Compound	Symmetry	System	Functional	Result	experimental value
GaSBr	Pnma	-	HSE06	calculated VBM–CBM gap 3.34 eV	-
NaAlSn	P4/nmm	-	r²SCAN	electrical resistivity of a square nanowire 8 nm wide at 300 K (r2SCAN) 71.8 μΩ cm	-
LuSF	P4/nmm, tetragonal	-	r²SCAN	volumetric mass density 8.17 g/cc; signed distance to the hull of all other phases (positive above) 23 meV atom⁻¹; crystal binding energy relative to isolated atoms 5.94 eV atom⁻¹	LuSF (hexagonal β, P63/mmc): density = 6.73 g/cm³ (X-ray density)
NiSi3	R3m, rhombohedral	-	PBEsol	volumetric mass density 4.01 g/cc; DOS at the Fermi level 0.40 per eV per atom	-
ThIrAs	P6_3/mmc, hexagonal	-	PBE	calculated VBM–CBM gap 0.00 eV	-
TiH4As2O9	I4, tetragonal	-	r²SCAN	calculated Eg^dir 4.07 eV	-
Y2Rh4TlPb	R-3m, rhombohedral	-	r²SCAN	magnetic moment per atom 0.10 μ_B/atom	-
NaSnP	R3m, rhombohedral	-	r²SCAN+rVV10	magnetic moment per atom 0.00 μ_B/atom	-
ThV2Al20	Fd-3m, cubic	-	r²SCAN	volumetric mass density 3.84 g/cc; signed distance to the hull of all other phases (positive above) -30 meV atom⁻¹; crystal binding energy relative to isolated atoms 4.01 eV atom⁻¹; DOS at the Fermi level 0.34 per eV per atom	-
2H-LiNbSe2	-	-	r²SCAN, averaged at 300 K	mean hole effective mass mh* 0.68 mₑ	-
Ir3Zn2Ge	P-3m1	-	PBEsol, Reuss's bound at 300 K	Reuss lower bound on the bulk modulus at T = 300 K from GGA-PBEsol 235.3 GPa	-
NaMg4AlP4	C2/m, monoclinic	spin-restricted	r²SCAN	volumetric mass density 2.27 g/cc; crystal binding energy relative to isolated atoms 3.29 eV atom⁻¹	-